Calculated properties

FeCo4 (I4/mmm) by DFT-LDA -> electronic density of states near the Fermi level (within about 0.2 eV) 1.100 states/eV per atom, spin polarization near EF -43.96 %, max. atomic spin moment ms 2.429 μB
CdZnSeTe (P3m1), +1% biaxial strain in the (0001) plane by PET-OMat-S (machine-learned potential) -> minimum optical phonon frequency ω_min at the Γ point (imaginary modes negative) 35.86 cm⁻¹
Bi3SbSe3Te3, sheet by DFT (PBE) -> lattice parameter a 4.275 Å, unit-cell parameter b 7.386 Å, average nearest-neighbor distance 2.935 Å, vertical distance between the top and bottom atoms 7.683 Å
zirconium orthogermanate (ZrGeO4) (Cmmm) by DFT (PBE) (remark: doubtful: it includes the strain energy of another functional's geometry) -> heat of formation -2.43 eV atom⁻¹
ZrSiO4 (P21/c), on the lattice of GeSiO4 by DFT (PBEsol) -> average nearest-neighbor distance 1.714 Å, average distance from the Zr site to its 6 nearest neighbors 2.030 Å
W4S7Te (Cm), +1.6% uniaxial strain along [100], other dimensions held by HSE06@PBE -> calculated lowest direct bandgap 2.000 eV
MnBi (P63/mmc), +2.4% biaxial strain in the (0001) plane, other dimensions held by r2SCAN meta-GGA -> magnetization M 1.87 μ_B/atom [experiment: unstrained MnBi (low-temperature phase, P63/mmc): saturation moment per atom 1.98 μB]
TiSnSSe3, nanosheet, +2% uniaxial strain along a shortest lattice vector by DFT-LDA (remark: without LO-TO splitting) -> top zone-centre optical mode 347 cm⁻¹